DFT results

formula, symmetry, system, theory, avg. NN distance r_NN [angstrom], slab thickness d between the centres of the outermost atoms [angstrom], smallest interatomic separation [angstrom]
InGaAlP3, Cc, "(010) facet, 17.8 Å thick layer", hybrid DFT (HSE06), 2.383, 16.25, 2.309